Simulation summary

According to r2SCAN, a tetragonal PdIn₄(101) slab (P4/nbm) (slab thickness = 6.4 Å) has a work function φ of 4.19 eV. At the optB88-vdW level, a tetragonal Ir₂Rh(001) slab (I4₁/amd) (slab thickness = 5.7 Å) shows a work function φ of 5.36 eV. At the r2SCAN level, the (10-10) surface of Ir2B3 (P63/mmc) (10.7 Å film) shows a work function φ of 5.23 eV. According to WC, the (100) surface of VNi (P4/nmm) (8.8 Å film) has a work function φ of 3.70 eV. At the LDA level, a tetragonal BaY₂Ag₃(110) slab (P4/mmm) (slab thickness = 10.5 Å) shows a work function φ of 2.31 eV. According to r2SCAN, an orthorhombic NbRu₃Ni₂Al₄(010) slab (Amm2) (slab thickness = 6.3 Å) has a work function φ of 4.83 eV. At the r2SCAN level, a monoclinic HfNb₂Sn(010) slab (P2₁/m) (slab thickness = 7.2 Å) shows a work function φ of 3.86 eV. According to r2SCAN, the (001) surface of Ir2O2F3 (C2/c) (10.8 Å film) has a work function φ of 6.02 eV. According to PBEsol, a tetragonal V₄W₅(100) slab (I4/mmm) (slab thickness = 9.2 Å) has a work function φ of 3.85 eV. At the vdW-DF-C09 level, an orthorhombic CuZn₃Ga(010) slab (Cmcm) (slab thickness = 11.5 Å) shows a work function φ of 3.87 eV. According to WC, a (001) surface slab of CaPd₂Sn (around 11 Å in thickness, indices relative to the ordered structure's axes, outermost Ca exchanged for Cd) has a work function φ of 4.41 eV. At the PBEsol level, a monoclinic In₂Te(001) slab (C2/m) (slab thickness = 18.5 Å) shows a work function φ of 4.26 eV.